Simulation summary

DFT-PBEsol run on Al₅Co₂MnPtIr (No. 6) finished: mean distance from the Ir site to its 14 nearest neighbours = 2.719 Å